DFT results

formula	space group	method	result
CuCaBaO3	C2/m	r2SCAN	dNN(Cu–O) 1.93 Å; dNN(Ca–O) 2.38 Å; dNN(Ba–O) 2.55 Å
Ti2HgSe4	C2/m	r2SCAN+rVV10	dNN(Ti–Se) 2.54 Å; dNN(Hg–Se) 3.46 Å